First-principles data

hexagonal ZnCuAs (P6₃mc), (11-20) face, 6.2 Å film | r²SCAN+SOC | work function Φ 5.07 eV
YCu4Zn2 (I4/mmm), (100) surface, 6.4 Å film | HSE06 | work function Φ 4.00 eV
monoclinic AlAg₂Co₃ (C2/m), (100) face, 8.1 Å film | PBEsol | work function Φ 4.37 eV
Rh₃MgCa₂, (10-10) film, about 10 Å thick (on the ordered crystal's own axes) | HISS | work function Φ 2.96 eV